Simulation summary

GaAl5 in C2/m, No. 12 / PBEsol (remark: doubtful: the k-mesh, or the interpolation on it, may be too coarse) / cell parameter along the b axis: 2.908 angstrom / c: 5.596 angstrom